First-principles data

formula	case	functional	remark	result
α-cristobalite SiO$_2$(101) surface with 4.9 single silanols/nm²	etch step (*O)3SiF + HF(g) → (*O)2SiF2 + *OH (HF breaking the Si-O back bond; biaxially strained by +4%), periodic slab with a lateral area of 1.76 nm²	transition-state theory on HSE06-D3(BJ)//r2SCAN+rVV10 with a ωB97M-V cluster correction	r2SCAN+rVV10 missed its lab check on barriers; a higher saddle may lie on the way	log10(r/s⁻¹) for barrier crossing per vacant site from the gas at 1 Torr and 250 °C -6.4; log10(r/s⁻¹) for barrier crossing per vacant site from the gas at 1 Torr and 600 °C -2.8; common logarithm of the rate coefficient in s⁻¹ for crossing the barrier from the adsorbed state at 25 °C -14.7; common logarithm of the rate coefficient in s⁻¹ for crossing the barrier from the adsorbed state at 250 °C -3.0; common logarithm of the rate coefficient in s⁻¹ for crossing the barrier from the adsorbed state at 600 °C 3.3
Ge(111) surface with each topmost Ge atom bonded to one H atom	etch step Br2(g) → Br (on a further Ge) + Br (on a further Ge), with the surface's Ge-Ge and Ge-Ge parted, and Ge-H formed (the first reaction of Br2 near the Ge-Ge back bond of (*Ge)GeBr3), periodic slab with a lateral area of 1.25 nm²	transition-state theory on RPBE//r2SCAN+rVV10	r2SCAN+rVV10 missed its lab check on barriers; a lower path may exist; another bond may react more easily	log10(r/s⁻¹) for barrier crossing per vacant site from the gas at 1 Torr and 25 °C -15.3; log10(r/s⁻¹) for barrier crossing per vacant site from the gas at 1 Torr and 250 °C -8.0; log10(r/s⁻¹) for barrier crossing per vacant site from the gas at 1 Torr and 600 °C -3.9